First-principles data

Formula	System	Functional	Remark	ΔE_FS of an interstitial solute, bulk Al3Sc site to Al3Sc fracture surface (negative if bound) [eV]
interstitial F at the metastable form of the coincidence interface of Al3Sc(111) with N-terminated wurtzite AlN(000-1)	1 solute per 1.16 nm², 4:13 surface unit cell match, twist angle 13.9°, AlN strain 3.2% and 3.2%	r2SCAN	not checked against measurements; an idealized interface, with no sites tried inside the AlN; the clean interface may be only metastable; the conductor would break within itself first; the fracture surfaces are metastable	-4.21